We ran HSE06 on r2SCAN geometries on an O atom (bonded to 1 Ga and 2 Zn; 3.62 Å from the defect) at an O vacancy holding two H (charge +2; as one H on metal and a hydroxyl; the missing O was bonded to 2 In and 2 Zn; nearest metals In at 1.9 Å, In at 2.1 Å, Zn at 2.4 Å, Zn at 3.1 Å and Ga at 3.6 Å) in low-density non-crystalline InGaZnO₄ (mass density 5.53 g/cm³) (remark: such values missed their lab check; a learned potential made the glass; the sign means little, as η is near 1) and found that its electric quadrupole coupling constant C_Q of the O-17 nucleus is -4.11 MHz.